DFT results

With DFT (r2SCAN), we obtain for PtNi4La (space group No. 65) a net spin moment of 0.3 Bohr magnetons per atom.